* low-density amorphous InGaZnO₄ (5.53 g/cm³), Ga atom (bonded to 4 O; 3.74 Å from the defect) at interstitial H (charge -1; as a hydroxyl; nearest metals In at 2.6 Å, In at 2.7 Å, In at 2.9 Å, Ga at 3.1 Å and In at 3.3 Å): r2SCAN (remark: not checked against measurements; a learned potential made the glass; metals trap two of the electrons, and in HSE06 such forms are almost never as stable as charge +1; without the cell's charged background, about 0.2 eV higher per unit of positive charge; with the core hole its sign may differ) initial-state Ga 1s binding-energy shift (relative to its element's mean in the defect-free film) 0.09 eV, initial-state Ga 1s binding-energy shift (relative to the same atom without the defect) 0.01 eV